DFT results

When Al-site Si (Si_Al) (site 6 of 6) in Al6Cu3Co [P3m1, #156] (1 of 18 replaced) is calculated with r2SCAN, the density of states within about 0.4 eV of the Fermi level is 0.213 states/eV per atom.